Computed values

LAK on r2SCAN geometries predicts that an O atom (bonded to 1 In, 1 Ga and 2 Zn at 1.95 to 2.14 Å) in InGaZnO4 in a low-density amorphous state at 5.53 g/cm³ (melt-quench model no. 7, without defects) (remark: such values missed their lab check; a learned potential made the glass) has a ¹⁷O quadrupole coupling constant (C_Q) of 1.85 MHz.